{"formula": "α-GaN", "case": "Mn substitutional on Ga, net spin 3 μB at charge +1 and 4 μB at charge 0", "xc": "HISS", "remark": "this method missed its lab check", "ε(+/0) − E_v [eV]": 0.85, "E_c − ε(+/0) [eV]": 3.20}